Calculated properties

monoclinic ordered Fe₅Sn₀.₅Si₀.₅ (C2/m, no. 12) by v2-sregTM => magnetic moment 1.82 μB per atom
monoclinic NaTmS₂O₈ (P2₁/m, no. 11), (010) surface, 3.4 Å film by HISS => magnetic moment 0.17 μB per atom
monoclinic FePt₃Ga (C2/c, no. 15), (100) surface, 6.5 Å film by HISS => magnetic moment 0.79 μB per atom
triclinic Fe₂Co₅PtNi₄ (P1̄, no. 2) by r2SCAN meta-GGA => magnetic moment 1.53 μB per atom
rhombohedral Li₂OsCl₆ (R3̄, no. 148) by rVV10 => magnetic moment 0.22 μB per atom
rhombohedral Fe₃SnGe (R3̄m, no. 166) by GGA-PBEsol => magnetic moment 1.13 μB per atom
UO₂Br, two-dimensional crystal by TASK => magnetic moment 0.25 μB per atom
hexagonal Ti₆CoS₂ (P6̄2m, no. 189), (101̄0) surface, 17.3 Å film by r2SCAN meta-GGA => magnetic moment 0.14 μB per atom